At the r2SCAN+rVV10 level, C16H14CuI2N2O5 in P-1, no. 2 shows a nearest-neighbour bond length d(C–I) of 2.14 Å.

According to r2SCAN+rVV10, CsNaIn2I4 in P2/m, no. 10 has a nearest-neighbour bond length d(Na–I) of 3.37 Å, a nearest-neighbour bond length d(In–I) of 3.39 Å and a nearest-neighbour bond length d(Cs–I) of 3.65 Å.